First-principles data

RhPd₇Pt₄ in P3̄m1
functional: DFT (r2SCAN)
shortest Rh–Pd distance: 2.72 angstrom
closest Pd–Pd contact distance: 2.75 angstrom
closest Pt–Pt contact distance: 2.75 angstrom

RbTlNpTe₃ in P2₁/m
functional: r²SCAN+rVV10
shortest Tl–Te distance: 3.06 angstrom
shortest Np–Te distance: 3.08 angstrom
shortest Rb–Te distance: 3.60 angstrom